{"compound": "Se", "space_group": "I4/mmm, No. 139", "method": "rev-vdW-DF2", "remark": "doubtful", "⟨dNN⟩ [angstrom]": 2.241, "mean first-shell distance ⟨R⟩ for the Se site [angstrom]": 2.241}
{"compound": "TaW3", "space_group": "P4/nmm, No. 129", "method": "r²SCAN", "mean atomic volume [Å^3/atom]": 16.3}
{"compound": "HfTiSi2C4", "space_group": "P3m1, No. 156", "method": "vdW-DF-cx", "E_f [eV per atom]": -0.08}
{"compound": "Fe4Sn3", "space_group": "I4/mmm", "method": "r²SCAN", "calculated density [g/cm3]": 7.789, "⟨dNN⟩ [angstrom]": 2.636, "lattice parameter along the a axis [angstrom]": 3.153, "c-axis length [angstrom]": 24.86, "average distance from the Sn site to its 14 nearest neighbors [angstrom]": 3.210}